Calculated properties

Task: estimate the HSE06 with a spin-orbit shift result for the 2D heterostructure antimonene/BiTeI (remark: unreliable, as it has next to no gap).
Answer: theoretical band gap of BiTeI 0.974 eV and theoretical band gap of antimonene 1.466 eV

Task: estimate the HSE06 with a spin-orbit shift result for the 2D heterostructure BiTeBr/MoTe2 (remark: unreliable, as it has next to no gap).
Answer: theoretical band gap of MoTe2 1.367 eV and theoretical band gap of BiTeBr 1.226 eV

Q: What does HSE06 with a spin-orbit shift give for the 2D heterostructure Bi2Te2Se/ZrS3?
A: The theoretical band gap of ZrS3 is 2.013 eV and the theoretical band gap of Bi2Te2Se is 0.506 eV.

Q: What does HSE06 with a spin-orbit shift give for the 2D heterostructure Bi2Te2Se/GaS?
A: The theoretical band gap of GaS is 3.297 eV and the theoretical band gap of Bi2Te2Se is 0.506 eV.

Q: What does HSE06 with a spin-orbit shift give for PbI2 on BiBrTe?
A: The theoretical band gap of BiBrTe is 1.226 eV and the theoretical band gap of PbI2 is 2.450 eV.

Q: What does HSE06 with a spin-orbit shift give for the 2D heterostructure PbI2/SnS?
A: The theoretical band gap of SnS is 2.126 eV and the theoretical band gap of PbI2 is 2.450 eV.

Q: What does HSE06 with a spin-orbit shift give for the 2D heterostructure PbI2/SiH?
A: The theoretical band gap of SiH is 2.907 eV and the theoretical band gap of PbI2 is 2.450 eV.

Task: estimate the HSE06 with a spin-orbit shift result for the 2D heterostructure PbI2/BiTeCl.
Answer: theoretical band gap of BiTeCl 1.337 eV and theoretical band gap of PbI2 2.450 eV

Q: What does HSE06 with a spin-orbit shift give for the 2D heterostructure Bi2Se3/MoSe2?
A: The theoretical band gap of MoSe2 is 1.795 eV and the theoretical band gap of Bi2Se3 is 0.792 eV.

Q: What does HSE06 with a spin-orbit shift give for the 2D heterostructure BiClTe/In2Se3-tet?
A: The theoretical band gap of In2Se3-tet is 1.504 eV and the theoretical band gap of BiClTe is 1.337 eV.

Q: What does HSE06 with a spin-orbit shift give for the 2D heterostructure InSe/PbBi2Te4?
A: The theoretical band gap of PbBi2Te4 is 0.449 eV and the theoretical band gap of InSe is 2.388 eV.

Q: What does HSE06 with a spin-orbit shift give for the 2D heterostructure SnSe2/Bi2Te3?
A: The theoretical band gap of Bi2Te3 is 0.439 eV and the theoretical band gap of SnSe2 is 1.452 eV.